Relaxed structures from a DFT study of these cases:
- a regular Si-Si bond with added OH near the interface of SiO2 on Si(001) (model 2)
- a regular Si-Si bond near the interface of SiO2 on Si(001) (model 2)

They can include metastable forms and reference structures, such as a clean host or a free molecule. Learned potentials proposed many of the starting structures, and made any amorphous part.

A periodic cell (H7O85Si167, charge +1), relaxed in HSE06:
259
Lattice="12.1738 0 0 0 12.1738 0 0.0833 -0.0539 29.9199" pbc="T T T"
H 12.093 8.154 0.072
Si 9.043 6.942 0.236
Si 7.033 10.744 0.551
Si 4.099 5.244 0.681
O 7.827 7.923 0.69
Si 0.925 0.406 0.843
O 8.586 5.57 0.958
Si 10.048 3.007 1.11
O 3.872 6.791 1.084
Si 11.137 7.745 1.113
H 3.518 1.222 1.159
Si 4.905 1.749 1.238
Si 0.007 4.096 1.236
O 2.036 11.425 1.168
Si 10.907 11.638 1.287
O 2.973 9.093 1.903
Si 7.301 8.842 1.956
Si 6.145 0.044 2.222
Si 1.119 2.336 2.309
Si 8.724 4.584 2.254
Si 4.732 3.751 2.379
Si 3.53 7.646 2.428
Si 9.911 1.146 2.497
Si 12.034 6.063 2.482
Si 10.981 9.646 2.483
Si 2.504 10.556 2.467
Si 6.727 4.264 3.548
Si 5.576 8.001 3.518
Si 7.919 0.657 3.644
Si 9.017 9.184 3.631
Si 4.348 11.489 3.618
Si 2.948 2.999 3.681
Si 1.781 6.669 3.709
Si 10.259 5.453 3.838
Si 0.625 10.214 3.836
Si 11.636 1.811 3.882
Si 6.116 6.121 4.9
Si 3.666 1.156 4.971
Si 7.294 2.47 4.997
Si 2.378 4.83 5.05
Si 9.62 7.346 5.05
Si 4.924 9.709 5.022
Si 8.476 10.989 5.021
Si 0.033 12.1 5.126
Si 10.958 3.649 5.165
Si 1.206 8.419 5.171
Si 5.471 1.821 6.347
Si 4.276 5.47 6.304
Si 1.88 0.556 6.407
Si 9.097 3.026 6.427
Si 7.839 6.698 6.407
Si 11.482 7.88 6.429
Si 3.087 9.084 6.399
Si 6.689 10.354 6.404
Si 10.32 11.534 6.396
Si 0.605 4.264 6.484
Si 6.077 0.003 7.732
Si 4.864 3.649 7.709
Si 3.662 7.261 7.736
Si 9.726 1.184 7.754
Si 1.236 2.388 7.76
Si 8.483 4.865 7.76
Si 12.124 6.082 7.809
Si 7.26 8.526 7.765
Si 10.917 9.723 7.769
Si 2.461 10.911 7.757
Si 7.907 0.571 9.094
Si 11.572 1.768 9.106
Si 3.05 3.025 9.104
Si 6.67 4.236 9.114
Si 10.302 5.451 9.143
Si 1.813 6.708 9.106
Si 5.443 7.909 9.121
Si 9.091 9.117 9.115
Si 0.598 10.33 9.093
Si 4.265 11.562 9.099
Si 7.272 2.371 10.444
Si 10.93 3.588 10.446
Si 2.421 4.865 10.433
Si 3.642 1.184 10.474
Si 6.074 6.087 10.457
Si 9.706 7.31 10.469
Si 1.198 8.534 10.478
Si 4.839 9.75 10.467
Si 8.514 10.943 10.48
Si 12.181 12.124 10.497
Si 5.467 1.759 11.831
Si 9.104 2.935 11.785
Si 0.587 4.238 11.768
Si 4.247 5.469 11.791
Si 7.89 6.718 11.823
Si 11.522 7.938 11.826
Si 3.006 9.188 11.835
Si 6.665 10.369 11.804
Si 1.839 0.552 11.867
Si 10.352 11.507 11.861
Si 8.467 4.796 13.045
Si 1.231 2.433 13.123
Si 4.875 3.621 13.117
Si 12.097 6.066 13.09
Si 3.634 7.332 13.091
Si 9.71 1.137 13.21
Si 7.298 8.593 13.164
Si 6.021 12.111 13.247
Si 10.957 9.714 13.299
Si 2.417 10.931 13.343
Si 10.26 5.372 14.405
Si 1.773 6.707 14.35
Si 5.453 7.958 14.448
Si 11.592 1.819 14.46
Si 3.08 3.001 14.463
Si 6.701 4.218 14.462
Si 7.862 0.512 14.575
Si 9.071 9.206 14.641
Si 4.264 11.481 14.743
Si 0.567 10.361 14.756
Si 2.537 4.946 15.636
Si 9.168 7.06 15.605
Si 6.208 6.149 15.692
Si 7.394 2.435 15.82
Si 10.972 3.625 15.817
Si 3.67 1.266 15.947
Si 1.233 8.367 15.929
Si 12.154 0.163 16.021
Si 4.885 9.549 16.106
Si 8.482 11 16.15
O 7.728 6.628 16.286
Si 0.68 4.432 16.962
Si 4.182 6.002 16.983
O 10.149 7.11 17.044
Si 10.103 0.288 17.238
Si 5.575 1.973 17.172
Si 9.33 2.606 17.176
Si 3.248 8.209 17.28
Si 1.822 0.877 17.353
Si 11.873 7.31 17.363
Si 6.775 9.958 17.54
O 0.199 5.835 17.727
H 9.604 7.261 17.892
O 5.342 3.325 18.044
O 6.045 0.828 18.216
H 2.19 11.893 18.205
Si 1.526 2.957 18.53
O 9.095 3.364 18.633
Si 4.311 4.399 18.67
O 11.657 8.124 18.727
O 2.971 8.475 18.88
O 2.946 3.6 19.036
Si 6.03 11.611 19.019
O 10.057 10.159 19.142
O 9.063 7.827 19.233
Si 7.465 8.411 19.313
Si 10.533 11.692 19.4
O 6.414 7.185 19.541
Si 10.437 8.689 19.615
O 4.543 11.399 19.622
O 0.543 2.928 19.811
O 12.094 11.76 19.858
O 4.968 4.993 20.017
Si 8.919 3.19 20.241
O 7.075 11.686 20.254
O 7.919 1.96 20.52
Si 2.972 8.32 20.499
H 7.479 9.217 20.549
Si 5.473 6.395 20.633
O 9.649 0.026 20.652
O 2.352 0.041 20.82
O 10.354 2.853 20.889
O 4.157 7.296 20.946
Si 8.131 0.446 21.037
O 8.29 4.484 20.987
O 1.496 7.894 21.006
Si 3.675 11.283 20.979
O 11.011 8.695 21.096
Si 11.927 2.759 21.202
O 3.267 9.742 21.172
Si 0.779 12.129 21.199
O 0.203 1.332 21.804
Si 0.089 7.918 21.811
O 6.366 5.995 21.924
O 11.733 6.401 21.855
O 4.568 11.702 22.241
O 0.105 3.873 22.289
Si 7.381 4.781 22.315
O 0.648 10.976 22.291
H 7.947 0.309 22.48
O 6.61 3.42 22.745
Si 12.018 5.292 22.985
O 0.195 8.65 23.252
O 8.283 5.214 23.588
Si 0.078 10.235 23.595
O 5.007 1.568 23.73
O 1.169 5.776 23.739
Si 4.633 0.008 23.78
O 10.733 10.746 23.811
Si 6.135 2.647 24.091
O 10.83 5.305 24.055
O 3.187 11.937 24.455
Si 9.441 4.789 24.647
O 5.75 11.391 24.616
O 7.355 1.869 24.827
O 9.572 3.179 24.763
O 8.23 10.625 24.792
O 0.992 10.563 24.887
O 3.246 5.222 25.031
O 5.618 6.35 24.959
O 6.342 8.872 24.967
Si 9.744 11.095 25.046
O 5.491 3.743 25.069
O 9.672 0.537 25.233
Si 1.665 5.4 25.216
Si 6.748 10.383 25.363
Si 8.85 1.915 25.459
Si 4.755 5.095 25.504
Si 2.415 11.014 25.524
O 0.984 3.978 25.629
Si 6.049 7.595 25.892
O 3.313 9.728 25.907
O 9.194 5.463 26.096
O 1.284 6.617 26.215
O 10.331 10.189 26.243
O 2.914 2.469 26.577
O 7.367 7.235 26.75
O 0.455 1.561 26.848
Si 1.38 2.914 26.792
O 4.845 7.903 26.919
O 2.17 11.784 26.916
O 8.77 2.211 27.04
O 6.673 10.542 26.988
O 4.751 5.149 27.117
H 3.62 2.632 27.208
Si 8.269 6.019 27.302
Si 3.733 8.996 27.297
O 12.028 8.505 27.513
Si 1.096 7.431 27.604
Si 11.143 9.878 27.592
Si 0.91 0.238 27.7
O 7.306 4.802 27.786
O 2.431 8.293 27.939
O 12.027 11.206 27.871
O 5.426 2.907 28.101
O 1.142 3.7 28.166
Si 5.771 4.497 28.167
O 5.493 0.281 28.286
O 4.434 10.032 28.336
Si 5.838 10.86 28.369
O 9.293 0.152 28.528
Si 8.87 1.713 28.556
O 9.136 6.585 28.55
O 0.919 6.284 28.75
O 10.018 9.792 28.777
Si 5.854 1.66 29.057
O 1.262 0.746 29.198
O 7.446 1.798 29.307
Si 1.3 4.794 29.318
O 9.854 2.651 29.425
O 5.474 5.115 29.619
Si 9.4 11.09 29.605
O 2.861 4.726 29.792
